| crystal | space group | functional | remark | formation energy referenced to the P42/mnm phases of IrO2 and WO2 [meV per atom] |
|---|---|---|---|---|
| Ir3WO8 | Immm | optB86b-vdW | doubtful: it includes the strain energy of another functional's geometry | -19.31 |
| W3IrO8 | Immm | r²SCAN | doubtful: the cell and its end members may not have kept one structure | 5.968 |